Simulation summary

crystal  space group  theory  result
MgZrPtCu  F-43m, No. 216  r2SCAN  states at Fermi level with spin-orbit coupling 0.61 per eV per atom; cohesive energy with spin-orbit coupling 4.72 eV/atom
VPd6Tl  P4/mmm  r2SCAN  field gradient Vzz (V) -2.25 ×10²¹ V/m²; field gradient's asymmetry (V) 0.00; quadrupole coupling size (V) 2.83 MHz; highest NQR line (V) 0.605 MHz; field gradient Vzz (Tl) 6.63 ×10²¹ V/m²; field gradient's asymmetry (Tl) 0.00